a free-standing (001) film of 6 cation layers cut from tetragonal (P42/nmc) HfO2, indexed on a 3.6 × 3.6 × 5.2 Å cell, with 2 × (O added as a peroxide) on each face per 25 Å² cell by r2SCAN+rVV10 (remark: not checked against measurements) -> bulk energy of the parent phase with respect to monoclinic P21/c bulk 127.8 meV per cation